Computed values

compound; system; method; remark; ΔE vs. AbbA BccB stacking [meV per unit cell]
a bilayer of GaSe-type GaInTe2 (Te-Ga-In-Te from the bottom) on GaSe-type GaInTe2 (Te-In-Ga-Te from the bottom) midway between AbbA BccB and AbbA CaaC stacking; sites lettered from the bottom, anions in capitals; HSE06-D3(BJ) on r²SCAN+rVV10 geometries; "not checked against measurements; sensitive to the layer spacing, which this method didn't relax"; 35.97